Computed values

r2SCAN run on CaMg2Zn2In2 [R-3m, #166] finished: hyperbolic bandwidth = 0.00 eV, average interband ε₂ between 800 and 2500 nm = 27
r2SCAN run on Ca2Cu4AuAs3 [P-4m2, #115] finished: hyperbolic bandwidth = 0.28 eV, average interband ε₂ between 800 and 2500 nm = 20
r2SCAN run on Mg7In2 [P-31m] finished: hyperbolic bandwidth = 0.00 eV, average interband ε₂ between 800 and 2500 nm = 64
r2SCAN run on Sr3Ir2Ge3 [Cmcm, #63] finished: hyperbolic bandwidth = 0.00 eV, average interband ε₂ between 800 and 2500 nm = 27
r2SCAN run on Pd2RhSe4 [P-1, #2] finished: hyperbolic bandwidth = 0.00 eV, average interband ε₂ between 800 and 2500 nm = 32
r²SCAN+rVV10 run on BaSr2Pt [Cmcm, #63] finished: hyperbolic bandwidth = 0.00 eV, average interband ε₂ between 800 and 2500 nm = 28
r2SCAN run on Y2ZnGa [P4/mmm, #123] finished: hyperbolic bandwidth = 0.00 eV, average interband ε₂ between 800 and 2500 nm = 20
r2SCAN run on AuZn2Ga [P21/m] finished: hyperbolic bandwidth = 0.00 eV, average interband ε₂ between 800 and 2500 nm = 47
r2SCAN run on Mg3Zn3Al8 [Immm, #71] finished: hyperbolic bandwidth = 0.00 eV, average interband ε₂ between 800 and 2500 nm = 73
r2SCAN run on La2Ga4Al3 [Cmce, #64] finished: hyperbolic bandwidth = 0.00 eV, average interband ε₂ between 800 and 2500 nm = 54
r2SCAN run on Ni12GaAs3 [P4/mmm, #123] finished: hyperbolic bandwidth = 0.00 eV, average interband ε₂ between 800 and 2500 nm = 48
r2SCAN run on Co2NiCuN [P4/mmm, #123] finished: hyperbolic bandwidth = 0.00 eV, average interband ε₂ between 800 and 2500 nm = 25
r2SCAN run on ScCu2Al2 [I4/mmm, #139] finished: hyperbolic bandwidth = 0.00 eV, average interband ε₂ between 800 and 2500 nm = 27
r2SCAN run on Sr2Au2In3 [C2/m, #12] finished: hyperbolic bandwidth = 0.00 eV, average interband ε₂ between 800 and 2500 nm = 44
r2SCAN run on LaAu8Ga4 [I4/mmm, #139] finished: hyperbolic bandwidth = 0.00 eV, average interband ε₂ between 800 and 2500 nm = 55
r2SCAN run on La3PdPt2 [R-3c, #167] finished: hyperbolic bandwidth = 0.00 eV, average interband ε₂ between 800 and 2500 nm = 27
r2SCAN run on Ru2Al3 [I4/mmm, #139] finished: hyperbolic bandwidth = 0.50 eV, average interband ε₂ between 800 and 2500 nm = 9.2
r2SCAN run on Mg5Ag4Ga [P4/mmm, #123] finished: hyperbolic bandwidth = 0.00 eV, average interband ε₂ between 800 and 2500 nm = 31
r2SCAN run on MgHfTa [Cmme, #67] finished: hyperbolic bandwidth = 0.00 eV, average interband ε₂ between 800 and 2500 nm = 49
r2SCAN run on YbGa4Ge2 [I4cm, #108] finished: hyperbolic bandwidth = 0.00 eV, average interband ε₂ between 800 and 2500 nm = 48
r2SCAN run on CaMg2Pd9 [P4/mmm, #123] finished: hyperbolic bandwidth = 0.00 eV, average interband ε₂ between 800 and 2500 nm = 34
r2SCAN run on BaLaPt2As2 [P-3m1, #164] finished: hyperbolic bandwidth = 0.23 eV, average interband ε₂ between 800 and 2500 nm = 18
r2SCAN run on Sc2PtAl [P4/mmm, #123] finished: hyperbolic bandwidth = 0.00 eV, average interband ε₂ between 800 and 2500 nm = 30
r2SCAN run on Cu3Ag [C2/m] finished: hyperbolic bandwidth = 0.00 eV, average interband ε₂ between 800 and 2500 nm = 3.7
r2SCAN run on Ta5Nb6Pd [Immm, #71] finished: hyperbolic bandwidth = 0.00 eV, average interband ε₂ between 800 and 2500 nm = 57
r2SCAN run on Sc3Ni4Zn4 [Immm, #71] finished: hyperbolic bandwidth = 0.00 eV, average interband ε₂ between 800 and 2500 nm = 56
r2SCAN run on DyHg2 [P6/mmm, #191] finished: hyperbolic bandwidth = 0.00 eV, average interband ε₂ between 800 and 2500 nm = 21
r2SCAN run on Mg3Ni2Ag [P4/mmm, #123] finished: hyperbolic bandwidth = 0.00 eV, average interband ε₂ between 800 and 2500 nm = 34
r2SCAN run on BaMgZn2Al [I4mm, #107] finished: hyperbolic bandwidth = 0.00 eV, average interband ε₂ between 800 and 2500 nm = 35
r2SCAN run on Sr3Zn3Bi [P6_3/m, #176] finished: hyperbolic bandwidth = 0.60 eV, average interband ε₂ between 800 and 2500 nm = 17
r2SCAN run on Y2MgAg5 [I4/mmm, #139] finished: hyperbolic bandwidth = 0.00 eV, average interband ε₂ between 800 and 2500 nm = 35
r2SCAN run on Ni2PtSi [Fmmm, #69] finished: hyperbolic bandwidth = 0.00 eV, average interband ε₂ between 800 and 2500 nm = 45